Compound; Space group; Case; Theory; Remark; Substitution energy [eV]
MgV2O4; I41/amd; Ca substituting for Mg, 1 in 4; r²SCAN; "not the ground state; doubtful"; -0.21
trigonal BiB2O4F; P3_2; substitutional Ge impurity at the B site (next to 1 F and 3 O), on 1 of 6 sublattice sites; HSE; -; 4.63
rhombohedral Al6Ge5; R-3c; substitutional Br impurity at the Ge site (4-fold site), on 1 of 20 sublattice sites; SCAN; doubtful: it includes the strain energy of another functional's geometry; 1.22
orthorhombic Sc2SbSe; Pnma; substitutional Sn impurity at the Sb site, on 1 of 8 sublattice sites; r²SCAN; -; 0.84
Sc3Pd2Al3Si; P31m; Ag substituting for Pd, 1 in 12; GGA-PBEsol; -; 1.43
Sc4Hf3TaN8; R-3m; Mo substituting for Hf, 1 in 6; HSE; -; 2.86
Ga4AlAs5; I-4m2; Ge substituting for As (site 1 of 3), 1 in 15; HSE; doubtful: it includes the strain energy of another functional's geometry; 2.05
MgHf2Ni9; P4/mmm; Zr substituting for Hf, 1 in 8; GGA-PBEsol; -; 0.21
Ca2AgCu4As3; C222; Se substituting for As (4-fold site), 1 in 9; HSE; -; -0.29
P; -; O on a lattice site in a sheet, on 1 of 48 sublattice sites; r2SCAN+D4; -; -0.55
tetragonal TaMoN; P4/nmm; substitutional Zr impurity at the Mo site, on 1 of 8 sublattice sites; GAM; -; 0.84
Na2CdSnS4; I-4; Sr substituting for Na (site 2 of 2), 1 in 8; GGA-PBEsol; -; -0.94
hexagonal Co3N; -; substitutional F impurity at the N site, on 1 of 6 sublattice sites; GGA-PBEsol; -; 1.62
ZrS2; P63mc; Hf substituting for Zr, 1 in 8; GGA-PBEsol; doubtful: it includes the strain energy of another functional's geometry; -0.17
Hf5PtZn4; P4/mmm; Hg substituting for Zn (next to 8 Hf, 1 Pt and 5 Zn), 1 in 16; GGA-PBEsol; -; 0.41
Sr2H3B5O11; C2; F substituting for O (site 6 of 6), 1 in 22; GGA-PBEsol; -; 3.67
monoclinic HfNb2TiO8; Pm; substitutional F impurity at the O site (site 4 of 8), on 1 of 16 sublattice sites; HSE; doubtful: it includes the strain energy of another functional's geometry; 0.89
triclinic TiV3O8; P1; substitutional Al impurity at the vanadium site (site 1 of 3), on 1 of 9 sublattice sites; r²SCAN; -; -1.17
orthorhombic Ca2Pt3AlSi4; C222; substitutional Ir impurity at the Pt site (4-fold site), on 1 of 9 sublattice sites; HSE; -; 0.52
hexagonal ZnTe; P6_422; substitutional Cr impurity at the Zn site, on 1 of 12 sublattice sites; GGA-PBEsol; -; 1.41
tetragonal Sc2Zr2BiAs; I4mm; substitutional P impurity at the Bi site, on 1 of 5 sublattice sites; r²SCAN; -; -1.74
orthorhombic NiCuSn2; Pmma; substitutional Li impurity at the Ni site, on 1 of 8 sublattice sites; LDA; doubtful: it includes the strain energy of another functional's geometry; -0.14
Zr5Ge3O; P-31m; Pb substituting for Zr (8-fold site), 1 in 30; HSE; -; 3.92
B2 YbZn; Pm-3m; Al substituting for Zn, 1 in 16; PET-OMat-S (machine-learned potential); -; -0.12